Simulation summary

With PBEsol on r2SCAN+rVV10 geometries, we obtain for an unsupported ultrathin film of alpha-phase Al$_2$O$_3$ (corundum, R$\bar{3}$c) consisting of 7 cation layers parallel to (0001) (indexed on a 4.8 × 4.8 × 13.0 Å cell, 2×2 cell, bare, doped with 1 Sc for Al per 78 Å² cell, dopants in the second cation layer) (remark: the same calculation in r2SCAN+rVV10 missed its lab check) a segregation energy from the film center, negative if favorable of -0.065 eV per Sc.
Calculations on an unsupported 6-cation-layer slab model of the rutile (P42/mnm) TiO$_2$ (110) surface (2×1 cell, bare, doped with 2 Sc for Ti and 1 O vacancy per 38 Å² cell, dopants in the outermost cation layer) with LDA on r2SCAN+rVV10 geometries (remark: the same calculation in r2SCAN+rVV10 missed its lab check) yield a segregation energy from the film center, negative if favorable of -0.477 eV per Sc.